First-principles data

Formula & System & Method & Remark & log10 of the net rate per site in s⁻¹ at 150 °C, ignoring competing reactions & log10 of the net rate per site in s⁻¹ at 250 °C, ignoring competing reactions & log10 of the net rate per site in s⁻¹ at 350 °C, ignoring competing reactions \\
\hline
amorphous SiO$_{2}$ surface bearing 4.1 OH groups per nm² & reaction [C2H2N3]* + Mo(CO)6 → [C2H2N3]Mo(CO)5* + CO at a full inhibitor layer of 1,2,4-triazole (bound by triazole + OH* → C2H2N3* + H2O; 3.4 per nm²), less one molecule per cell,, 1.45 nm² surface unit cell, gas-phase pressure of 10 Pa & transition-state theory on rev-vdW-DF2//r2SCAN+rVV10 & not checked against measurements; from a constrained structure, not a true saddle; one patch of a glass that a learned potential made; the slab has a lower form; with estimated vibrations & -10.4 & -8.5 & -7.2 \\